Relaxed structures from a DFT study of these cases:
- a 2-atom Fe cluster on monolayer WS2
- a single Fe adatom on monolayer WS2
- a 3-atom Fe cluster on monolayer WS2
- a 4-atom Fe cluster on monolayer WS2
- a 5-atom Fe cluster on monolayer WS2
- a 6-atom Fe cluster on monolayer WS2

They can include metastable forms and reference structures, such as a clean host or a free molecule. Learned potentials proposed many of the starting structures, and made any amorphous part.

A slab (Fe3S32W16, net moment 8 μB), relaxed in PBEsol:
51
Lattice="12.5852 0 0 6.2926 10.8991 0 0 0 21.4378" pbc="T T F"
S 4.722 0.893 1.936
S 3.129 3.623 1.929
S 6.301 3.599 1.921
S 4.694 6.382 1.921
S 14.146 6.367 1.936
S 12.593 9.087 1.95
S 1.56 0.901 1.964
S 7.886 0.918 1.974
S 11.025 0.916 1.997
S 12.572 3.625 1.964
S 9.447 3.66 2.008
S 7.873 6.362 1.972
S 10.996 6.351 1.978
S 6.32 9.076 2.008
S 9.425 9.072 1.978
S 15.75 9.095 1.974
W 3.147 0.019 3.521
W 6.296 0.005 3.519
W 1.572 2.724 3.524
W 4.712 2.717 3.492
W 7.853 2.738 3.54
W 6.239 5.418 3.471
W 12.602 5.441 3.521
W 15.721 5.446 3.492
W 4.724 8.157 3.54
W 11.021 8.179 3.516
W 14.164 8.174 3.519
W 0.019 0.006 3.562
W 9.448 0.005 3.551
W 11.027 2.738 3.562
W 9.428 5.486 3.558
W 7.892 8.147 3.558
S 1.593 0.924 5.111
S 4.723 0.927 5.08
S 7.857 0.914 5.1
S 11.018 0.912 5.125
S 3.152 3.636 5.066
S 6.253 3.624 5.074
S 12.608 3.642 5.111
S 4.692 6.328 5.074
S 14.177 6.352 5.08
S 12.601 9.092 5.09
S 15.732 9.073 5.1
S 9.434 3.644 5.162
S 7.657 6.237 5.177
S 11.105 6.398 5.171
S 6.3 9.073 5.162
S 9.521 9.143 5.171
Fe 9.375 5.712 6.245
Fe 8.061 7.988 6.245
Fe 10.133 7.666 7.029

A slab (Fe3S32W16, net moment 8 μB), relaxed in rev-vdW-DF2:
51
Lattice="12.6932 0 0 6.3466 10.9926 0 0 0 21.6218" pbc="T T F"
S 6.352 3.633 1.948
S 4.736 6.433 1.948
S 1.574 0.911 1.986
S 4.761 0.904 1.963
S 7.952 0.924 1.995
S 11.118 0.923 2.015
S 3.159 3.655 1.958
S 9.527 3.687 2.026
S 12.682 3.655 1.986
S 7.941 6.417 1.998
S 11.096 6.409 1.996
S 14.27 6.42 1.963
S 6.37 9.155 2.026
S 9.512 9.153 1.996
S 12.7 9.164 1.975
S 15.883 9.172 1.995
W 4.753 2.741 3.53
W 6.296 5.467 3.507
W 15.857 5.494 3.529
W 0.017 0.007 3.588
W 3.171 0.016 3.551
W 6.35 0.005 3.551
W 9.528 0.005 3.579
W 1.585 2.747 3.557
W 7.921 2.76 3.569
W 11.121 2.759 3.589
W 9.519 5.527 3.583
W 12.706 5.487 3.551
W 4.763 8.228 3.57
W 7.959 8.228 3.584
W 11.11 8.247 3.552
W 14.286 8.245 3.551
S 1.604 0.928 5.15
S 4.763 0.929 5.122
S 7.926 0.921 5.139
S 3.176 3.666 5.111
S 6.312 3.656 5.117
S 12.713 3.674 5.15
S 4.735 6.386 5.117
S 14.293 6.408 5.121
S 12.709 9.17 5.127
S 15.867 9.152 5.139
S 11.113 0.919 5.161
S 9.516 3.67 5.198
S 7.75 6.306 5.203
S 11.186 6.453 5.202
S 6.35 9.155 5.198
S 9.595 9.209 5.203
Fe 9.453 5.754 6.323
Fe 8.121 8.059 6.32
Fe 10.069 7.648 7.384

A slab (Fe3S32W16, net moment 8 μB), relaxed in PBEsol:
51
Lattice="12.5852 0 0 6.2926 10.8991 0 0 0 21.4378" pbc="T T F"
S 6.287 9.089 1.941
S 15.73 9.088 1.943
S 1.575 0.914 1.959
S 4.727 0.91 1.977
S 7.864 0.911 1.963
S 11.013 0.92 1.962
S 3.151 3.627 1.967
S 6.286 3.626 1.968
S 9.442 3.646 1.975
S 12.585 3.645 1.974
S 4.718 6.347 1.953
S 7.865 6.342 1.956
S 14.157 6.344 1.958
S 11.013 6.383 2.003
S 9.455 9.068 1.975
S 12.572 9.073 1.973
W 0.001 -0.001 3.522
W 3.143 0.002 3.519
W 9.44 0 3.522
W 1.575 2.727 3.534
W 4.718 2.729 3.545
W 7.865 2.728 3.533
W 11.014 2.732 3.538
W 3.148 5.446 3.53
W 6.289 5.446 3.529
W 9.425 5.463 3.546
W 12.601 5.46 3.546
W 7.843 8.156 3.51
W 14.171 8.159 3.513
W 17.302 8.173 3.509
W 12.587 10.891 3.534
W 11.02 8.192 3.566
S 1.57 0.908 5.098
S 4.725 0.889 5.125
S 7.877 0.911 5.094
S 11.013 0.904 5.091
S 3.144 3.638 5.106
S 6.295 3.637 5.104
S 9.435 3.634 5.105
S 12.59 3.634 5.106
S 4.719 6.363 5.088
S 7.849 6.361 5.105
S 14.173 6.365 5.106
S 6.276 9.076 5.081
S 9.341 9.087 5.141
S 15.741 9.078 5.082
S 11.016 6.329 5.18
S 12.671 9.1 5.155
Fe 11.006 8.288 6.238
Fe 10.295 10.313 6.869
Fe 11.323 9.048 8.323

A slab (Fe3S32W16, net moment 8 μB), relaxed in rev-vdW-DF2:
51
Lattice="12.6932 0 0 6.3466 10.9926 0 0 0 21.6218" pbc="T T F"
S 1.585 0.921 1.977
S 4.766 0.917 1.996
S 7.931 0.918 1.985
S 11.107 0.926 1.984
S 3.179 3.659 1.987
S 6.342 3.659 1.991
S 9.521 3.676 1.996
S 12.691 3.678 1.993
S 4.761 6.402 1.977
S 7.931 6.399 1.981
S 11.108 6.438 2.026
S 14.281 6.398 1.979
S 9.534 9.146 2
S 6.344 9.165 1.966
S 12.681 9.15 1.996
S 15.868 9.165 1.966
W 3.168 0.003 3.547
W 4.758 8.243 3.541
W 7.913 8.227 3.546
W 14.295 8.228 3.541
W 0.001 -0.001 3.553
W 9.521 -0.001 3.554
W 4.758 2.752 3.573
W 7.933 2.751 3.564
W 11.107 2.756 3.567
W 14.28 2.751 3.56
W 3.176 5.492 3.561
W 6.344 5.492 3.563
W 9.505 5.508 3.576
W 12.71 5.506 3.575
W 11.113 8.264 3.598
W 12.694 10.985 3.564
S 1.582 0.919 5.133
S 7.942 0.918 5.135
S 11.107 0.913 5.129
S 3.171 3.667 5.142
S 6.347 3.666 5.144
S 9.517 3.665 5.143
S 12.699 3.664 5.142
S 4.759 6.417 5.129
S 7.918 6.415 5.146
S 14.296 6.418 5.144
S 6.331 9.155 5.123
S 15.876 9.155 5.122
S 4.759 0.894 5.161
S 11.109 6.382 5.216
S 9.429 9.177 5.189
S 12.781 9.177 5.189
Fe 11.109 8.359 6.311
Fe 10.447 10.379 7.014
Fe 11.473 9.051 8.436

A slab (Fe4S32W16, net moment 12 μB), relaxed in r2SCAN+rVV10:
52
Lattice="12.6804 0 0 6.3402 10.9816 0 0 0 21.6" pbc="T T F"
S 1.601 0.926 1.996
S 4.739 0.907 2.03
S 7.912 0.908 2.008
S 11.079 0.919 1.976
S 6.33 3.648 2.015
S 3.197 3.675 1.994
S 9.502 3.652 1.997
S 12.665 3.665 1.971
S 4.763 6.418 2.009
S 7.922 6.391 1.987
S 11.097 6.409 1.981
S 14.277 6.413 1.997
S 6.35 9.148 2.007
S 15.863 9.147 2.005
S 9.526 9.154 1.99
S 12.698 9.153 1.995
W 12.667 0.029 3.535
W 11.094 2.74 3.548
W 14.265 2.785 3.531
W 9.51 5.489 3.55
W 12.679 5.491 3.541
W 7.953 8.219 3.54
W 11.115 8.236 3.545
W 4.737 2.747 3.583
W 7.92 2.739 3.569
W 3.176 5.497 3.566
W 6.34 5.487 3.566
W 4.758 8.242 3.58
W 14.273 8.236 3.568
W 9.487 10.952 3.562
W 12.675 10.957 3.569
W 15.849 10.976 3.56
S 7.921 0.906 5.127
S 11.096 0.902 5.118
S 3.157 3.672 5.13
S 6.34 3.659 5.132
S 9.514 3.662 5.117
S 12.678 3.674 5.112
S 4.761 6.408 5.133
S 7.931 6.398 5.117
S 11.104 6.4 5.108
S 14.26 6.402 5.118
S 12.684 9.137 5.133
S 6.386 9.175 5.128
S 15.86 9.155 5.139
S 4.742 0.901 5.174
S 1.511 1.02 5.162
S 9.512 9.066 5.175
Fe 9.31 10.871 6.378
Fe 7.237 9.811 7.25
Fe 11.661 0.234 7.37
Fe 1.179 1.044 7.393

A slab (Fe4S32W16, net moment 10 μB), relaxed in r2SCAN+rVV10:
52
Lattice="12.6804 0 0 6.3402 10.9816 0 0 0 21.6" pbc="T T F"
S 1.593 0.918 2
S 4.752 0.917 2.023
S 7.915 0.913 2.015
S 11.093 0.908 1.994
S 6.331 3.643 2.003
S 9.503 3.622 1.966
S 3.171 3.653 2.001
S 12.684 3.658 1.993
S 4.749 6.41 2.001
S 7.916 6.412 1.98
S 11.127 6.432 1.967
S 14.27 6.411 1.996
S 6.333 9.155 2.001
S 9.522 9.168 2.003
S 12.677 9.161 2.016
S 15.845 9.154 2.002
W 11.093 2.741 3.549
W 6.33 5.471 3.532
W 9.547 5.47 3.492
W 7.936 8.254 3.532
W 0.006 0.012 3.555
W 3.157 0.005 3.576
W 6.335 0.002 3.583
W 9.51 0.001 3.566
W 14.264 2.745 3.566
W 4.743 2.752 3.575
W 7.923 2.751 3.57
W 3.163 5.479 3.557
W 12.683 5.494 3.55
W 11.089 8.234 3.572
W 14.264 8.236 3.567
W 17.43 8.239 3.567
S 1.575 0.921 5.136
S 4.747 0.92 5.14
S 7.932 0.919 5.132
S 11.099 0.922 5.121
S 3.16 3.665 5.136
S 9.52 3.677 5.107
S 12.674 3.663 5.112
S 8.023 6.351 5.088
S 11.086 6.389 5.107
S 14.263 6.4 5.121
S 12.68 9.145 5.133
S 15.843 9.157 5.128
S 6.341 3.658 5.181
S 4.733 6.423 5.153
S 6.313 9.165 5.152
S 9.512 9.153 5.182
Fe 6.446 5.655 6.339
Fe 7.831 8.065 6.342
Fe 8.45 6.104 7.408
Fe 6.533 7.207 8.077

A slab (Fe4S32W16, net moment 10 μB), relaxed in r2SCAN+rVV10:
52
Lattice="12.6804 0 0 6.3402 10.9816 0 0 0 21.6" pbc="T T F"
S 1.592 0.925 2.001
S 4.735 0.903 2.038
S 7.916 0.918 2.022
S 11.088 0.916 2.013
S 3.196 3.669 1.973
S 6.339 3.653 2.023
S 9.499 3.653 2.019
S 12.659 3.662 1.969
S 4.77 6.391 1.977
S 7.92 6.399 2.014
S 11.086 6.387 1.969
S 14.266 6.407 1.971
S 6.351 9.158 2.01
S 9.522 9.151 2.001
S 12.701 9.169 1.973
S 15.845 9.17 1.977
W 14.274 2.792 3.526
W 3.172 5.495 3.538
W 12.679 5.49 3.534
W 11.14 8.221 3.527
W 14.27 8.236 3.539
W 17.409 8.22 3.525
W 12.678 0.029 3.558
W 7.919 2.741 3.59
W 11.096 2.746 3.569
W 4.737 2.756 3.577
W 6.332 5.49 3.576
W 9.511 5.491 3.567
W 7.948 8.22 3.558
W 9.475 10.96 3.569
W 12.68 10.961 3.578
W 15.845 10.975 3.574
S 7.921 0.904 5.143
S 3.161 3.69 5.119
S 6.327 3.66 5.143
S 9.518 3.666 5.134
S 12.688 3.684 5.111
S 4.736 6.413 5.114
S 11.119 6.4 5.11
S 14.266 6.406 5.093
S 6.282 9.118 5.112
S 12.701 9.129 5.12
S 15.847 9.133 5.113
S 4.739 0.906 5.174
S 11.09 0.925 5.161
S 1.56 1.053 5.163
S 7.933 6.397 5.162
S 9.619 9.059 5.166
Fe 9.239 10.822 6.385
Fe 7.974 8.716 6.577
Fe 6.792 10.78 6.585
Fe 7.973 10.087 8.425

A slab (Fe4S32W16, net moment 12 μB), relaxed in r2SCAN+rVV10:
52
Lattice="12.6804 0 0 6.3402 10.9816 0 0 0 21.6" pbc="T T F"
S 1.583 0.924 1.984
S 4.757 0.924 1.984
S 7.925 0.921 1.988
S 11.096 0.92 1.988
S 3.17 3.665 1.999
S 6.337 3.666 2.001
S 9.51 3.675 2.024
S 12.684 3.667 2.002
S 4.756 6.402 2.003
S 7.933 6.382 2.024
S 11.088 6.382 2.023
S 14.263 6.402 2.003
S 6.335 9.148 1.977
S 12.685 9.148 1.977
S 15.85 9.148 1.993
S 9.511 9.161 1.962
W 3.17 0.006 3.542
W 7.937 8.247 3.523
W 11.084 8.245 3.523
W 6.343 10.979 3.545
W 12.678 10.98 3.545
W 9.511 0.002 3.551
W 1.589 2.746 3.561
W 4.752 2.746 3.562
W 7.904 2.744 3.559
W 11.117 2.744 3.559
W 3.17 5.491 3.567
W 6.326 5.484 3.579
W 9.512 5.497 3.592
W 12.693 5.485 3.579
W 4.757 8.235 3.555
W 14.264 8.235 3.556
S 1.587 0.907 5.115
S 4.753 0.907 5.115
S 7.917 0.903 5.113
S 11.104 0.903 5.113
S 3.17 3.657 5.128
S 6.33 3.652 5.138
S 12.69 3.652 5.137
S 4.744 6.414 5.133
S 14.276 6.414 5.133
S 6.359 9.152 5.105
S 9.509 9.159 5.098
S 12.663 9.152 5.104
S 15.851 9.156 5.116
S 9.511 3.586 5.153
S 7.852 6.447 5.232
S 11.166 6.448 5.234
Fe 9.511 5.481 6.326
Fe 9.458 9.054 7.397
Fe 8.316 7.065 7.484
Fe 10.654 7.084 7.503

A slab (Fe4S32W16, net moment 10 μB), relaxed in r2SCAN+rVV10:
52
Lattice="12.6804 0 0 6.3402 10.9816 0 0 0 21.6" pbc="T T F"
S 1.58 0.918 1.989
S 4.769 0.936 1.97
S 7.925 0.923 1.977
S 11.098 0.912 2.015
S 3.167 3.669 2.014
S 6.336 3.67 2.006
S 9.514 3.658 1.998
S 12.684 3.66 2.015
S 4.749 6.41 2.023
S 7.915 6.405 2.006
S 11.088 6.401 1.976
S 14.278 6.407 1.99
S 9.499 9.129 1.969
S 12.685 9.149 1.974
S 15.856 9.14 1.989
S 6.332 9.15 2.014
W 6.342 0.002 3.535
W 12.684 5.523 3.545
W 11.094 8.233 3.535
W 9.542 10.963 3.524
W 15.825 10.962 3.545
W 1.593 2.737 3.552
W 4.758 2.745 3.569
W 7.924 2.742 3.558
W 11.093 2.747 3.561
W 6.339 5.492 3.578
W 9.513 5.494 3.558
W 15.837 5.496 3.579
W 7.927 8.235 3.569
W 14.265 8.236 3.55
W 17.424 8.246 3.579
W 6.352 10.979 3.552
S 1.698 0.85 5.138
S 4.768 0.901 5.107
S 7.911 0.906 5.112
S 6.345 3.655 5.13
S 9.502 3.665 5.126
S 4.75 6.409 5.141
S 7.932 6.405 5.13
S 11.096 6.423 5.112
S 14.254 6.424 5.13
S 9.529 9.147 5.107
S 12.674 9.155 5.098
S 15.829 9.152 5.13
S 11.018 0.904 5.181
S 3.183 3.655 5.18
S 12.651 3.733 5.181
S 6.352 9.143 5.179
Fe 12.743 0.171 6.345
Fe 14.15 2.607 6.344
Fe 11.877 2.295 6.823
Fe 13.421 1.403 8.272

A slab (Fe4S32W16, net moment 10 μB), relaxed in PBEsol:
52
Lattice="12.5852 0 0 6.2926 10.8991 0 0 0 21.4378" pbc="T T F"
S 1.568 0.918 1.965
S 4.724 0.918 1.965
S 7.866 0.905 1.972
S 11.012 0.905 1.972
S 3.146 3.633 1.976
S 6.293 3.634 1.97
S 9.439 3.61 1.954
S 12.584 3.634 1.97
S 7.869 6.347 1.967
S 11.008 6.347 1.967
S 4.718 6.361 1.967
S 14.161 6.36 1.967
S 6.281 9.084 1.951
S 9.439 9.1 1.954
S 12.597 9.084 1.951
S 15.732 9.081 1.973
W 3.147 0.02 3.528
W 4.724 2.727 3.543
W 7.864 2.726 3.537
W 11.014 2.726 3.537
W 14.154 2.727 3.543
W 9.439 5.41 3.498
W 6.282 5.451 3.539
W 12.596 5.45 3.538
W 15.732 5.453 3.538
W 4.723 8.172 3.537
W 7.862 8.187 3.504
W 11.015 8.187 3.504
W 14.155 8.172 3.537
W 6.296 10.893 3.534
W 12.582 10.893 3.533
W 15.732 10.896 3.54
S 1.572 0.91 5.104
S 4.721 0.91 5.103
S 7.86 0.902 5.101
S 11.018 0.902 5.101
S 3.146 3.635 5.105
S 6.297 3.639 5.112
S 9.439 3.58 5.149
S 12.581 3.639 5.112
S 4.716 6.359 5.109
S 7.831 6.391 5.146
S 11.049 6.391 5.146
S 14.161 6.359 5.108
S 6.308 9.075 5.101
S 9.439 9.085 5.077
S 12.57 9.075 5.101
S 15.731 9.08 5.103
Fe 9.442 5.453 6.149
Fe 8.231 6.967 7.347
Fe 10.665 6.961 7.345
Fe 9.452 8.794 7.284

A slab (Fe4S32W16, net moment 12 μB), relaxed in rev-vdW-DF2:
52
Lattice="12.6932 0 0 6.3466 10.9926 0 0 0 21.6218" pbc="T T F"
S 1.588 0.92 1.98
S 4.759 0.92 1.98
S 7.935 0.922 1.985
S 11.104 0.922 1.985
S 3.173 3.663 1.987
S 6.343 3.666 1.991
S 9.52 3.68 2.015
S 12.697 3.666 1.992
S 4.763 6.41 1.988
S 7.938 6.392 2.005
S 11.102 6.392 2.004
S 14.277 6.409 1.988
S 6.342 9.158 1.97
S 9.521 9.168 1.959
S 12.697 9.158 1.97
S 15.867 9.163 1.985
W 11.101 8.249 3.534
W 7.939 8.25 3.534
W 3.173 0.003 3.554
W 9.52 0.003 3.562
W 1.591 2.748 3.566
W 4.756 2.748 3.565
W 7.916 2.751 3.566
W 11.124 2.751 3.567
W 3.173 5.495 3.562
W 6.333 5.488 3.576
W 9.521 5.509 3.584
W 12.706 5.488 3.577
W 4.761 8.244 3.557
W 14.279 8.244 3.557
W 6.349 10.99 3.552
W 12.691 10.991 3.552
S 1.587 0.908 5.136
S 4.76 0.909 5.136
S 7.925 0.907 5.135
S 11.115 0.907 5.135
S 3.173 3.664 5.143
S 4.747 6.418 5.143
S 14.293 6.419 5.143
S 6.358 9.161 5.126
S 9.519 9.159 5.123
S 12.683 9.161 5.125
S 15.866 9.161 5.134
S 9.52 3.604 5.183
S 6.337 3.658 5.153
S 12.703 3.658 5.153
S 7.862 6.455 5.221
S 11.177 6.455 5.224
Fe 9.52 5.522 6.314
Fe 9.495 8.994 7.418
Fe 8.31 7.08 7.484
Fe 10.702 7.09 7.496

A slab (Fe4S32W16, net moment 10 μB), relaxed in PBEsol:
52
Lattice="12.5852 0 0 6.2926 10.8991 0 0 0 21.4378" pbc="T T F"
S 4.736 0.936 1.934
S 7.861 0.927 1.94
S 10.993 6.352 1.94
S 9.423 9.054 1.934
S 12.593 9.078 1.936
S 1.563 0.914 1.953
S 11.012 0.906 1.972
S 3.146 3.639 1.985
S 6.287 3.644 1.988
S 9.438 3.634 1.975
S 12.587 3.634 1.972
S 4.717 6.359 2.003
S 7.854 6.356 1.988
S 14.182 6.353 1.957
S 6.287 9.08 1.986
S 15.747 9.064 1.956
W 0.004 0.002 3.522
W 6.295 0.001 3.502
W 1.573 2.721 3.52
W 4.718 2.72 3.55
W 7.863 2.72 3.541
W 11.011 2.725 3.528
W 9.442 5.454 3.541
W 12.582 5.485 3.51
W 7.869 8.178 3.549
W 11.012 8.172 3.502
W 14.16 8.173 3.518
W 9.476 10.878 3.483
W 15.699 10.884 3.509
W 15.723 5.447 3.563
W 6.291 5.45 3.565
W 17.302 8.183 3.563
S 1.708 0.832 5.116
S 4.732 0.885 5.082
S 7.847 0.893 5.09
S 10.919 0.875 5.129
S 6.294 3.623 5.119
S 9.439 3.633 5.121
S 12.568 3.73 5.129
S 4.714 6.361 5.13
S 7.875 6.362 5.119
S 11.015 6.381 5.09
S 14.143 6.377 5.103
S 9.465 9.083 5.081
S 12.581 9.085 5.07
S 15.707 9.086 5.102
S 3.14 3.618 5.172
S 6.303 9.096 5.171
Fe 12.62 0.223 6.234
Fe 13.987 2.586 6.231
Fe 11.639 2.362 6.634
Fe 13.244 1.441 8.071

A slab (Fe4S32W16, net moment 10 μB), relaxed in rev-vdW-DF2:
52
Lattice="12.6932 0 0 6.3466 10.9926 0 0 0 21.6218" pbc="T T F"
S 1.576 0.922 1.983
S 4.779 0.942 1.956
S 7.933 0.926 1.964
S 11.108 0.913 1.998
S 3.169 3.665 2.015
S 6.335 3.673 2.001
S 9.517 3.666 1.984
S 12.697 3.665 1.998
S 4.756 6.414 2.016
S 7.92 6.418 2.001
S 11.099 6.408 1.964
S 14.295 6.412 1.982
S 9.507 9.131 1.956
S 15.874 9.147 1.982
S 6.344 9.164 2.015
S 12.701 9.155 1.962
W 6.351 0.001 3.535
W 12.692 5.525 3.548
W 11.108 8.24 3.536
W 9.562 10.968 3.511
W 15.841 10.979 3.548
W 0.003 0.006 3.564
W 1.582 2.743 3.564
W 4.76 2.743 3.58
W 7.929 2.745 3.56
W 11.1 2.752 3.553
W 6.343 5.498 3.585
W 9.521 5.501 3.56
W 15.856 5.499 3.587
W 7.938 8.247 3.58
W 14.28 8.244 3.555
W 17.446 8.252 3.586
S 4.775 0.892 5.121
S 7.918 0.908 5.127
S 9.511 3.67 5.14
S 11.106 6.429 5.127
S 14.268 6.428 5.146
S 9.548 9.159 5.121
S 12.688 9.163 5.113
S 15.847 9.162 5.146
S 1.727 0.835 5.154
S 11.024 0.91 5.179
S 3.175 3.661 5.211
S 6.353 3.658 5.15
S 12.657 3.738 5.179
S 4.755 6.415 5.163
S 7.942 6.41 5.15
S 6.35 9.161 5.21
Fe 12.752 0.2 6.313
Fe 14.137 2.598 6.313
Fe 11.857 2.315 6.843
Fe 0.793 1.375 8.191

A slab (Fe5S32W16, net moment 16 μB), relaxed in r2SCAN+rVV10:
53
Lattice="12.6804 0 0 6.3402 10.9816 0 0 0 21.6" pbc="T T F"
S 1.61 0.914 2.008
S 4.76 0.922 2.026
S 7.906 0.935 1.967
S 11.131 0.929 1.954
S 12.689 3.648 2.002
S 3.186 3.66 2.032
S 6.317 3.683 2.012
S 9.521 3.662 1.982
S 4.751 6.419 2.033
S 7.914 6.405 2.008
S 11.091 6.392 1.98
S 14.272 6.368 1.982
S 6.336 9.138 2.009
S 15.85 9.131 1.969
S 9.489 9.157 1.996
S 12.657 9.151 1.964
W 9.525 0.023 3.486
W 7.926 2.773 3.542
W 11.076 8.227 3.535
W 14.231 8.216 3.514
W 6.345 10.976 3.544
W 12.695 10.96 3.538
W 1.591 2.741 3.577
W 4.771 2.747 3.6
W 11.095 2.736 3.558
W 6.345 5.504 3.585
W 9.514 5.487 3.553
W 12.676 5.484 3.553
W 15.843 5.496 3.587
W 7.922 8.229 3.572
W 17.427 8.261 3.569
W 9.521 10.968 3.581
S 1.584 0.908 5.129
S 11.089 0.881 5.11
S 8.017 0.969 5.115
S 6.359 3.668 5.146
S 9.515 3.66 5.121
S 12.673 3.658 5.126
S 7.941 6.404 5.139
S 11.092 6.402 5.113
S 14.246 6.413 5.123
S 9.517 9.135 5.133
S 12.675 9.097 5.122
S 15.722 9.208 5.112
S 4.792 0.888 5.173
S 3.168 3.658 5.151
S 4.747 6.421 5.176
S 6.357 9.187 5.188
Fe 12.941 10.788 6.531
Fe 17.291 8.531 6.552
Fe 15.102 9.535 7.292
Fe 17.059 10.791 7.341
Fe 8.542 0.896 7.389

A slab (Fe5S32W16, net moment 14 μB), relaxed in r2SCAN+rVV10:
53
Lattice="12.6804 0 0 6.3402 10.9816 0 0 0 21.6" pbc="T T F"
S 1.593 0.886 2.015
S 4.744 0.909 1.997
S 7.923 0.895 1.982
S 11.107 0.919 2.027
S 9.508 3.634 1.961
S 12.683 3.636 1.981
S 3.173 3.668 1.984
S 6.325 3.664 1.975
S 4.746 6.418 1.997
S 7.894 6.43 1.975
S 11.086 6.424 1.987
S 14.286 6.431 1.971
S 9.517 9.145 2.03
S 12.672 9.149 2.004
S 6.345 9.167 2.025
S 15.86 9.17 2.005
W 1.605 2.729 3.548
W 7.911 2.73 3.526
W 6.332 5.493 3.548
W 9.472 5.468 3.507
W 12.706 5.487 3.505
W 0.012 0.01 3.598
W 6.329 0.007 3.553
W 9.499 0.017 3.572
W 4.752 2.748 3.551
W 11.083 2.766 3.552
W 15.844 5.495 3.554
W 7.923 8.226 3.579
W 11.109 8.234 3.569
W 14.268 8.245 3.555
W 17.436 8.243 3.572
W 9.531 10.978 3.583
S 1.604 0.922 5.144
S 4.767 0.927 5.134
S 7.91 0.929 5.122
S 3.178 3.663 5.12
S 6.338 3.658 5.103
S 9.439 3.689 5.129
S 12.781 3.699 5.147
S 11.065 6.261 5.131
S 4.751 6.401 5.121
S 7.923 6.388 5.113
S 14.238 6.421 5.119
S 6.338 9.146 5.143
S 15.852 9.16 5.128
S 11.09 0.944 5.173
S 9.506 9.132 5.194
S 12.737 9.174 5.187
Fe 11.245 8.014 6.316
Fe 11.04 3.002 6.437
Fe 10.996 5.449 7.241
Fe 12.925 6.697 7.332
Fe 12.816 4.173 7.409

A slab (Fe5S32W16, net moment 16 μB), relaxed in r2SCAN+rVV10:
53
Lattice="12.6804 0 0 6.3402 10.9816 0 0 0 21.6" pbc="T T F"
S 1.592 0.911 1.994
S 4.764 0.91 2.005
S 7.911 0.924 1.99
S 11.101 0.92 1.98
S 3.173 3.653 1.983
S 6.338 3.671 2.005
S 9.503 3.665 1.993
S 12.679 3.653 1.98
S 4.765 6.4 1.979
S 7.915 6.402 2.005
S 11.081 6.414 1.99
S 14.261 6.421 2.014
S 9.519 9.146 2.005
S 12.691 9.145 2.024
S 15.835 9.148 2.014
S 6.348 9.153 1.983
W 9.509 0.029 3.542
W 11.094 2.746 3.548
W 3.189 5.487 3.539
W 12.654 5.477 3.542
W 4.768 8.222 3.539
W 6.352 0.005 3.574
W 12.679 0 3.551
W 4.755 2.747 3.56
W 7.924 2.749 3.562
W 14.265 2.746 3.551
W 6.329 5.497 3.575
W 9.507 5.49 3.562
W 7.924 8.236 3.56
W 11.097 8.224 3.574
W 14.262 8.238 3.589
W 9.515 10.979 3.564
S 1.583 0.916 5.117
S 4.754 0.921 5.128
S 7.936 0.923 5.131
S 11.098 0.923 5.116
S 3.169 3.662 5.117
S 6.337 3.659 5.131
S 9.512 3.66 5.122
S 12.675 3.654 5.116
S 14.254 6.307 5.148
S 7.925 6.409 5.131
S 11.094 6.393 5.132
S 9.505 9.149 5.129
S 6.338 9.151 5.117
S 15.93 9.21 5.147
S 4.726 6.423 5.155
S 12.659 9.164 5.178
Fe 14.345 8.19 6.488
Fe 14.435 6.003 7.388
Fe 16.283 9.207 7.388
Fe 16.561 6.912 7.53
Fe 14.774 7.942 8.733

A slab (Fe5S32W16, net moment 14 μB), relaxed in r2SCAN+rVV10:
53
Lattice="12.6804 0 0 6.3402 10.9816 0 0 0 21.6" pbc="T T F"
S 1.615 0.925 1.972
S 4.758 0.909 2.011
S 7.923 0.907 2.008
S 11.064 0.926 1.967
S 3.178 3.665 1.997
S 6.339 3.658 2.002
S 9.502 3.662 1.986
S 12.683 3.664 1.986
S 4.756 6.405 2.015
S 7.923 6.402 1.994
S 11.1 6.407 1.989
S 14.267 6.407 1.995
S 6.333 9.142 2.001
S 12.681 9.149 2.007
S 15.852 9.147 2.008
S 9.522 9.15 1.997
W 12.672 0.046 3.507
W 1.588 2.747 3.549
W 11.091 2.749 3.544
W 9.52 5.49 3.548
W 7.943 8.23 3.534
W 4.754 2.745 3.566
W 7.927 2.745 3.562
W 6.348 5.491 3.57
W 12.681 5.489 3.557
W 15.837 5.491 3.565
W 11.095 8.22 3.562
W 14.264 8.226 3.563
W 17.423 8.231 3.568
W 9.502 10.975 3.568
W 12.681 10.975 3.573
W 15.86 10.98 3.569
S 1.569 0.92 5.112
S 4.751 0.913 5.128
S 7.93 0.917 5.129
S 11.107 0.927 5.113
S 3.162 3.655 5.123
S 6.343 3.651 5.128
S 9.517 3.663 5.117
S 12.679 3.657 5.11
S 11.096 6.395 5.125
S 14.258 6.4 5.131
S 12.677 9.141 5.13
S 6.351 9.278 5.137
S 4.753 6.365 5.164
S 7.928 6.371 5.166
S 9.518 9.144 5.17
S 15.834 9.148 5.17
Fe 7.764 8.232 6.314
Fe 4.918 8.235 6.417
Fe 6.424 9.767 7.461
Fe 6.474 7.538 8.153
Fe 17.146 8.892 8.539
